With HSE06, we obtain for ordered HgSe$_{0.75}$Te$_{0.25}$ (space group R-3m, no. 166) a calculated electronic band gap of 0.00 eV.